Calculated properties

| compound | system | method | remark | result |
|---|---|---|---|---|
| the aqueous equilibrium [Ag(H2O)4]⁺ + C6H5N3 ⇌ [Ag(C6H5N3)(H2O)3]⁺ + H2O | ligand, in any protonation state: benzotriazole | ωB97M-V/SMD//B3LYP-D4 with 12 explicit outer waters | this method missed its lab check; the method's mean absolute error on like measurements is 1.8 log units | log10 K_assoc at T = 25 °C 0.4; standard reaction Gibbs energy at 25 °C -2.1 kJ/mol |
| gas-phase reaction SiMe(NMe2)3 + NH3 → SiMe(NH2)(NMe2)2 + HNMe2 | - | transition-state theory on ωB97M-V//PBE0-D3(BJ) | not checked against measurements; the barrier from the reactants' complex may be much higher | log10(k_obs/s⁻¹) under pseudo-first-order conditions, 100 Pa co-reactant, 200 °C -15.6; log10(k_obs/s⁻¹) under pseudo-first-order conditions, 100 Pa co-reactant, 300 °C -12.5; log10(k_obs/s⁻¹) under pseudo-first-order conditions, 100 Pa co-reactant, 400 °C -10.3 |